Pd3Se4 (Fd-3m) | optB86b-vdW | formation enthalpy -0.27 eV/atom